Calculated properties

compound; symmetry; system; theory; remark; result
potassium gold antimonide K3Au3Sb2; R-3m, rhombohedral; +1.5% uniaxial deformation along [0001]; PBE; -; "energy relative to the unstrained cell 0.647 meV/atom; uniaxial stress, positive in tension 0.435 GPa"
SiC3; P-4m2, tetragonal; +4.5% (001) biaxial strain, out-of-plane dimension fixed; GFN1-xTB (tight binding); -; "energy relative to the unstrained cell 63.79 meV/atom; mean in-plane stress, positive in tension 25.19 GPa"
alpha-cristobalite SiO2; P41212; +2.4% uniaxial strain along [100], other dimensions held; PET-MAD-S 1.6+D3(BJ) (machine-learned potential); -; "energy relative to the unstrained cell 1.543 meV/atom; uniaxial stress, positive in tension 1.461 GPa"
lead zirconium titanium oxide Pb5Zr3Ti2O15; Cm, monoclinic; +2% uniaxial deformation along [100]; PBEsol; -; "energy relative to the unstrained cell 1.192 meV/atom; uniaxial stress, positive in tension 1.233 GPa"
GeSi9; R3m; -3% biaxial strain in the (0001) plane; GFN1-xTB (tight binding); -; "energy relative to the unstrained cell 23.68 meV/atom; mean in-plane stress, positive in tension -5.934 GPa"
barium titanium tin oxide Ba2TiSnO6; Pmm2, orthorhombic; ε_biax = -2% in the (001) plane; rigid-ion Morse (force field); doubtful; "energy relative to the unstrained cell 9.404 meV/atom; mean in-plane stress, positive in tension -5.818 GPa"
Pt-Ag compound PtAg3; Pm-3m, cubic; ε_biax = +2.25% in the (001) plane; EAM (force field); -; "energy relative to the unstrained cell 5.244 meV/atom; mean in-plane stress, positive in tension 2.146 GPa"
Pd-Au-Sn compound PdAuSn8; C222, orthorhombic; ε_biax = -0.75% in the (001) plane; PBEsol; doubtful; energy relative to the unstrained cell 1.232 meV/atom
sodium magnesium fluoride NaMgF3; Pnma, orthorhombic; +2.25% (001) biaxial strain, out-of-plane dimension fixed; PET-OMat-S+D3(BJ) (machine-learned potential); -; "energy relative to the unstrained cell 6.130 meV/atom; mean in-plane stress, positive in tension 3.644 GPa"
BiSbSTe2; R3m, rhombohedral; ε_biax = +1% in the (0001) plane; LDA; -; "energy relative to the unstrained cell 1.444 meV/atom; mean in-plane stress, positive in tension 0.792 GPa"
lanthanum scandium aluminum oxide La2ScAlO6; I4/m, tetragonal; +2% uniaxial deformation along [100]; MACE-MPA-0+D3(BJ) (machine-learned potential); -; "energy relative to the unstrained cell 3.428 meV/atom; uniaxial stress, positive in tension 4.544 GPa"
BiSb3Se6; -; sheet, +1.5% biaxial strain in its plane; SevenNet-0 (machine-learned potential); -; "energy relative to the unstrained cell 1.940 meV/atom; mean in-plane stress, positive in tension 0.669 N/m"
Mo2SSe2Te; P3m1, trigonal; ε_biax = +1.5% in the (0001) plane; PET-MAD-S 1.6+D3(BJ) (machine-learned potential); -; "energy relative to the unstrained cell 4.879 meV/atom; mean in-plane stress, positive in tension 2.559 GPa"
magnesium zinc oxide Mg3ZnO4; R-3m, rhombohedral; -1% uniaxial deformation along [11-20]; rigid-ion Morse (force field); -; "energy relative to the unstrained cell 0.789 meV/atom; uniaxial stress, positive in tension -2.707 GPa"
SnCSi6; P-42m; +0.75% uniaxial strain along [001]; GFN1-xTB (tight binding); -; "energy relative to the unstrained cell 0.293 meV/atom; uniaxial stress, positive in tension 0.585 GPa"
scandium zinc indium oxide ScZnInO4; R3m, rhombohedral; +1.5% (0001) biaxial strain, out-of-plane dimension fixed; PET-OMat-S (machine-learned potential); -; "energy relative to the unstrained cell 6.526 meV/atom; mean in-plane stress, positive in tension 5.107 GPa"
indium aluminum sulfide InAlS3; R3c, rhombohedral; sheared by +3% between the [11-20] and [0001] axes; PBE; -; "energy relative to the unstrained cell 1.712 meV/atom; shear stress 0.914 GPa"
Bi2Sb2SeTe5; -; 2D slab, uniaxial strain of +0.75% parallel to the shortest primitive vector; PET-MAD-S 1.6 (machine-learned potential); -; "energy relative to the unstrained cell 0.261 meV/atom; uniaxial stress, positive in tension 0.353 N/m"
Ni3PSn2Cl; R3m, rhombohedral; +2% uniaxial deformation along [11-20]; PET-OMat-S (machine-learned potential); -; "energy relative to the unstrained cell 1.362 meV/atom; uniaxial stress, positive in tension 1.265 GPa"
In2PAs; F-43m; -0.8% biaxial strain in the (001) plane; PBEsol; -; "energy relative to the unstrained cell 1.052 meV/atom; mean in-plane stress, positive in tension -0.674 GPa"
Au-Cu-Sn compound AuCuSn2; P-3m1, trigonal; uniaxial strain ∥ [1-100]: -4.5%, transverse dimensions constant; PET-MAD-S 1.6 (machine-learned potential); -; "energy relative to the unstrained cell 15.32 meV/atom; uniaxial stress, positive in tension -5.478 GPa"
strontium titanium tin oxide Sr3Ti2SnO9; P4/mmm, tetragonal; +1.2% uniaxial deformation along [100]; rigid-ion Morse (force field); -; "energy relative to the unstrained cell 1.083 meV/atom; uniaxial stress, positive in tension 2.276 GPa"
Si2GeO6; C222; -0.8% biaxial strain in the (001) plane; PBEsol; -; "energy relative to the unstrained cell 0.747 meV/atom; mean in-plane stress, positive in tension -0.926 GPa"
thallium scandium fluoride TlScF4; P4/mmm, tetragonal; +3% uniaxial deformation along [001]; PBEsol; -; "energy relative to the unstrained cell 2.914 meV/atom; uniaxial stress, positive in tension 1.840 GPa"
Bi4AsTe4Cl; C2/m, monoclinic; ε_biax = -3% in the (100) plane; PET-MAD-S 1.6+D3(BJ) (machine-learned potential); -; "energy relative to the unstrained cell 11.41 meV/atom; mean in-plane stress, positive in tension -1.896 GPa"
LaCuOSe; P4/nmm, tetragonal; ε_biax = -1.6% in the (001) plane; r2SCAN+D3(BJ); -; "energy relative to the unstrained cell 4.895 meV/atom; mean in-plane stress, positive in tension -2.722 GPa"
GeSi3; P2/m, monoclinic; ε_biax = +2.4% in the (001) plane; GFN1-xTB (tight binding); -; "energy relative to the unstrained cell 12.46 meV/atom; mean in-plane stress, positive in tension 3.538 GPa"
CoAuC2Se2; Pc, monoclinic; ε_biax = -1.5% in the (001) plane; PET-OMat-S (machine-learned potential); -; "energy relative to the unstrained cell 5.363 meV/atom; mean in-plane stress, positive in tension -4.456 GPa"
ZnSn2GeO4; Cm, monoclinic; ε_biax = -1.2% in the (100) plane; MACE-MPA-0 (machine-learned potential); -; "energy relative to the unstrained cell 2.102 meV/atom; mean in-plane stress, positive in tension -1.684 GPa"
Fe7Co5Ni2; P2/m; +2% uniaxial strain along [001]; MACE-MPA-0 (machine-learned potential); -; "energy relative to the unstrained cell 1.689 meV/atom; uniaxial stress, positive in tension 2.209 GPa"
cubic perovskite BaMoO3; -; ε_biax = +2% in the (110) plane; MACE-MPA-0 (machine-learned potential); -; "energy relative to the unstrained cell 7.479 meV/atom; mean in-plane stress, positive in tension 4.181 GPa"
magnesium zinc oxide MgZnO2; Pmc2_1, orthorhombic; sheared by +4.5% between the [001] and [100] axes; rigid-ion Morse (force field); -; "energy relative to the unstrained cell 3.067 meV/atom; shear stress 1.846 GPa"